Calculated properties

O vacancy near the interface of orthorhombic Hf₀.₅Zr₀.₅O₂(100) on amorphous Al₂O₃, 0.1 Å into the orthorhombic Hf0.5Zr0.5O2 from interface 2, at a site bonded to 1 Al + 1 Hf + 1 Zr
functional: HSE
remark: one site in one model; a metastable level; this method missed its lab check; includes rebonding
frozen-geometry +1 → +2 transition level above the valence-band top of orthorhombic Hf₀.₅Zr₀.₅O₂: 2.74 eV
relaxation energy after the vertical transition from charge +1 to +2: 1.89 eV
1D configuration coordinate offset ΔQ, charge states +2/+1: 5.0 amu^½ Å